| Formula | Space group | Theory | Magnetic-ion share of the DOS at whichever edge of that gap has the smaller share [%] |
|---|---|---|---|
| FeAl2O4 (iron aluminate) | Imma | PBEsol+DMFT at 600 K | 0.00 |